Formula, Symmetry, Method, Result
BN, P63/mmc, r2SCAN+rVV10, quadrupole coupling size (N) 0.095 MHz; highest NQR line (N) 0.072 MHz
Ba4Pd4Si3, C2/c, r²SCAN, states at the Fermi level 0.38 per eV per atom
BiGaO3, Pmc21, r2SCAN with spin–orbit coupling, valence spin splitting 26 meV; valence spin splitting coefficient α 0.28 eV Å; conduction spin splitting 0.00 meV
InSn5Se6, C2/m, r2SCAN+rVV10, states at the Fermi level per eV per atom of its element (In 5s) 0.74; states at the Fermi level per eV per atom of its element (In 5p) 0.063; states at the Fermi level per eV per atom of its element (Sn 5s) 0.053; states at the Fermi level per eV per atom of its element (Sn 5p) 0.17; states at the Fermi level per eV per atom of its element (Se 4p) 0.18